{"compound": "N2O adsorbed on Mo(110) precovered with 10.7 CO per nm²", "system": "1.12 nm² cell", "method": "RPBE//rev-vdW-DF2", "remark": "the same calculation in rev-vdW-DF2 missed its lab check on clean surfaces; an adsorbed state may be short-lived", "adsorption energy (negative if bound) [eV]": 0.49}
{"compound": "SiH(CH₃)₂(OSiH₃) + HF → SiHF(CH₃)₂ + SiH₃(OH) (in water)", "system": "non-ionized species at 1 mol·L⁻¹ in pure water, solvent not modeled explicitly", "method": "r2SCAN-D4/SMD//B3LYP-D4", "remark": "checked against only a few measurements; the continuum hydrates HF too weakly", "Gibbs energy of reaction at 25 °C [kJ/mol]": -35.8}
{"compound": "hydroxylated hexagonal La2O3(0001), with 10.0 OH per nm²", "system": "Cl atom (in AlCl; bonded to Al) of the adsorbed product of the step O-H* + O-AlMeCl* → (O)2AlCl* + CH4 (earlier: AlMe2Cl monomer binds at O-H and loses Me as CH4), coverage 0.83 per nm²", "method": "r2SCAN on r2SCAN+rVV10 geometries", "remark": "one of several forms of this termination; the surface is metastable, as it has a lower form; the product may have lower forms", "Bader charge of Cl (ground state) [e]": -0.85}
{"compound": "Si-rich hydrogenated amorphous silicon nitride (a-SiN:H, 13 at.% H, Si₅₂N₅₆H₁₆ supercell)", "system": "reaction Si-H + NH3 → Si-NH2 + H2 of one molecule with one Si-H bond, at one 1.48 Å bond picked as typical, with the attacked Si bonded to H at 1.48, N at 1.75, N at 1.76 and Si at 2.25 Å, and the leaving H to 1 Si, with the molecule beside it, before it reacts", "method": "r2SCAN+rVV10", "remark": "the glass is a bond-switching model", "distance from the attacked Si to the leaving H [Å]": 1.48, "distance from the attacked Si to the molecule's N [Å]": 3.75, "distance from the molecule's N to the transferred H [Å]": 1.02, "distance from the leaving H to the transferred H [Å]": 3.71}
{"compound": "4H-silicon carbide", "system": "Sc_Si–As_Si complex, 4H polytype, charge +1, spin 1/2, on the hexagonal site of Si and the quasi-cubic site of Si, about Cs symmetry, nucleus: Si with 4 C at 1.86 to 1.90 Å, 1.88 Å from the atom with the most spin", "method": "HSE06", "remark": "the isotropic part lacks core polarization", "principal ²⁹Si hyperfine value (smallest in size) [MHz]": 27.0, "principal ²⁹Si hyperfine value (middle in size) [MHz]": 27.7, "principal ²⁹Si hyperfine value (largest in size) [MHz]": 28.8}
{"compound": "ZrO₂(-111) (monoclinic, clean surface)", "system": "adsorbed product of the step SiCl3* → SiCl2* + Cl* (earlier: Si2Cl6 dissociates at its bond to SiCl3; SiCl3 = trichlorosilyl), surface coverage 0.75 nm⁻²", "method": "r2SCAN on r2SCAN+rVV10 geometries", "remark": "the product may have lower forms", "shift of the vacuum level by the adsorbate (relative to the adsorbate-free surface) [eV]": 0.95}
{"compound": "antipolar orthorhombic (Pbca) Hf0.75Zr0.25O2 with Sc on 6.25% of the cation sites and compensating vacancies on 1.56% of the O sites", "system": "stress-free, one quasi-random Hf23Zr7Sc2O63 cell", "method": "LDA", "remark": "not checked against measurements", "energy relative to the polar Pca21 phase [meV per formula unit]": -15.0}
{"compound": "rutile TiO2", "space_group": "P42/mnm", "system": "Mn on Ti's site, charge +1, spin 2, about C1 symmetry, nucleus: O with 1 Mn at 1.89 Å and 2 Ti at 1.92 to 2.05 Å, 1.89 Å from the atom with the most spin, mean of 4 alike", "method": "r2SCAN on HSE06 geometries", "remark": "a lower, rearranged state exists", "quadrupole coupling eQVzz/h of ¹⁷O [MHz]": -3.34, "net spin on the atom (in its Voronoi cell) [electrons]": 0.075}
{"compound": "antipolar orthorhombic (Pbca) HfO2 with Ti on 12.5% of the cation sites", "system": "clamped to the polar phase's (111) plane at -2% biaxial strain, in its own lowest orientation, one quasi-random Hf28Ti4O64 cell", "method": "r2SCAN+rVV10", "effective coordination number of Ti": 6.5, "mean bond length of Ti [Å]": 2.026, "effective coordination number of Hf": 6.8, "mean bond length of Hf [Å]": 2.116, "effective coordination number of O": 3.4, "mean bond length of O [Å]": 2.100}
{"compound": "gas-phase dissociative ionization e⁻ + GaCl(NMe2)2 → GaCl(NMe2) + NMe2⁺ (rearranged) + 2 e⁻", "method": "r2SCAN-D4//ωB97X-D3(BJ)", "remark": "not checked against measurements", "thermochemical threshold energy at 0 K [eV]": 8.81}
{"compound": "Rh–CH₂CHCH bond cleavage in adsorbed Rh(CH₂CHCH), giving Rh* + CH₂CHCH*, on Rh(100)", "method": "harmonic transition-state theory on r2SCAN+rVV10//rev-vdW-DF2", "remark": "the same calculation in rev-vdW-DF2 missed its lab check on barriers", "log10 of the forward rate constant in s⁻¹ (200 °C)": 10.2, "log10 of the forward rate constant in s⁻¹ (300 °C)": 10.7, "log10 of the forward rate constant in s⁻¹ (400 °C)": 11.0, "log10 of the backward rate constant in s⁻¹ (300 °C, per site at unit coverages)": 9.2}
{"compound": "NH₂/NH₃-terminated GaN(0001) (3:1, one ligand on every top Ga) after HF adsorption at 7.6 nm⁻²", "system": "removal of one surface atom as NH3(g), simulation cell with a 1.05 nm² cross-section parallel to the surface", "method": "RPBE//r2SCAN+rVV10", "remark": "not checked against measurements; an upper bound; the polar slab has an unscreened field", "removal energy (at the easiest site found, with any ligands taken from the surface) [eV]": 0.05}